Formula  System  Theory  Remark  Arrhenius activation energy for product desorption into the gas phase at 250 °C [eV]  Decadic logarithm of the rate constant for release of the gaseous product from the surface in s⁻¹ at 250 °C
methyl-functionalized amorphous SiO2 (model of SiOCH) with 2.8 Si-CH3/nm² and 1.4 OH/nm²  reaction O-H* + Ru(EtCp)(dmpd) → O-Ru(EtCp)* + Hdmpd (Ru(EtCp)(dmpd) = (2,4-dimethylpentadienyl)(ethylcyclopentadienyl)ruthenium) at a full inhibitor layer of bis(dimethylamino)dimethylsilane (bound by SiMe2(NMe2)2 + H* → SiC4H12N* + C2H7N; 0.7 per nm²), 1.45 nm² supercell, gas pressure 10 Pa  transition-state theory on ωB97M-V//r2SCAN+rVV10  not checked against measurements; one patch of a glass that a learned potential made; the slab may have a lower form; with estimated vibrations  1.33  6.9